Calculated properties

| Compound | Space group | Theory | Net magnetic moment [μB/atom] |
|---|---|---|---|
| ZrTaV2Co2 | Amm2 | GGA-PBE | 0.0 |